| crystal | symmetry | system | theory | remark | thermopower at 900 K for a doping level of 1e+18 cm⁻³ [μV K⁻¹] | thermopower at 900 K for a doping level of 1e+19 cm⁻³ [μV K⁻¹] | thermopower at 900 K for a doping level of 1e+20 cm⁻³ [μV K⁻¹] | thermopower at 900 K for a doping level of 1e+21 cm⁻³ [μV K⁻¹] |
|---|---|---|---|---|---|---|---|---|
| Ba2SrUO6 | No. 14 | conduction-band electrons | r2SCAN with spin–orbit coupling | The electrons are so heavy that they may hop rather than move in bands, which the calculation assumes | -806 | -607 | -408 | -203 |
| CaAl2Te4 | P4/nbm | holes | HSE06 with spin–orbit coupling | - | 666 | 468 | 273 | 107 |
| CaIr2B2 | No. 70 | p-type transport | r2SCAN with spin–orbit coupling | The undoped crystal's own electrons and holes change the coefficient by 10 μV/K or more up to 10²¹ per cm³ at 300 K, up to 10²¹ at 600 K and up to 10²¹ at 900 K, and the second set's often at heavier doping and lower temperature too. Those values hang on the overlap, and on giving electrons and holes the same relaxation time. r2SCAN can close a real gap. HSE06 gives these bands no gap | 30 | 30 | 31 | 37 |
| MgPdF6 | No. 148 | p-type transport | HSE06 with spin–orbit coupling | The holes are so heavy that they may hop rather than move in bands, which the calculation assumes | 872 | 673 | 475 | 276 |